ZnSi (space group No. 166)
functional: MACE-MPA-0 (machine-learned potential)
lowest zone-center optical phonon frequency (negative if imaginary): -64.82 1/cm

Hg6S5Se (space group No. 25)
functional: GGA-PBEsol
lowest zone-center optical phonon frequency (negative if imaginary): 20.06 1/cm
directionally averaged lattice thermal conductivity κL at room temperature: 0.980 W/m-K
orientation-averaged phonon thermal conductivity at room temperature for isotopically pure material: 0.982 W/m-K

CsNa2P (space group No. 166)
functional: PET-MAD-S 1.6 (machine-learned potential)
lowest zone-center optical phonon frequency (negative if imaginary): 39.83 1/cm

spinel Mg2GeO4, +1.5% uniaxial strain along [001]
functional: BLYP
lowest zone-center optical phonon frequency (negative if imaginary): 188.9 1/cm

Hf2Ti2O (space group No. 164)
functional: r2SCAN meta-GGA
lowest zone-center optical phonon frequency (negative if imaginary): 75.51 1/cm

Ba2InPO6 (space group Fm-3m), +2.25% biaxial strain in the (001) plane
functional: GGA-PBEsol
lowest zone-center optical phonon frequency (negative if imaginary): 107.8 1/cm

Pb2Sn2HgS5 (space group No. 8)
functional: r2SCAN meta-GGA
lowest zone-center optical phonon frequency (negative if imaginary): 27.96 1/cm

Rb2MnCl5Br (space group I4mm)
functional: MACE-MPA-0 (machine-learned potential)
lowest zone-center optical phonon frequency (negative if imaginary): 36.70 1/cm

ordered Hf0.5Zr0.5STe (space group No. 8)
functional: HSE06+D3(BJ)
lowest zone-center optical phonon frequency (negative if imaginary): 65.68 1/cm

CaScCo2Pb2 (space group P-3m1)
functional: PET-OMat-S (machine-learned potential)
lowest zone-center optical phonon frequency (negative if imaginary): 72.32 1/cm

Ca2PdSn (space group No. 123)
functional: PET-OMAD-S (machine-learned potential)
lowest zone-center optical phonon frequency (negative if imaginary): 76.80 1/cm

SrCa2SnO (space group P4/mmm)
functional: r2SCAN meta-GGA
lowest zone-center optical phonon frequency (negative if imaginary): 91.09 1/cm

GaBNP (space group No. 156)
functional: r2SCAN meta-GGA
lowest zone-center optical phonon frequency (negative if imaginary): 169.8 1/cm
directionally averaged lattice thermal conductivity κL at room temperature: 142.6 W/m-K
lattice thermal conductivity perpendicular to the c axis at room temperature: 163.6 W/m-K
c-axis lattice thermal conductivity at room temperature: 100.8 W/m-K
orientation-averaged phonon thermal conductivity at room temperature for isotopically pure material: 152.5 W/m-K

CuBi2ReO6 (space group No. 12)
functional: GGA-PBEsol
lowest zone-center optical phonon frequency (negative if imaginary): -50.08 1/cm

ordered Rb0.5K0.5LiSe (space group No. 99)
functional: GAM
lowest zone-center optical phonon frequency (negative if imaginary): 69.61 1/cm

BAl3Sb4 (space group No. 160), at 1.5 GPa
functional: MACE-MPA-0 (machine-learned potential)
lowest zone-center optical phonon frequency (negative if imaginary): 41.99 1/cm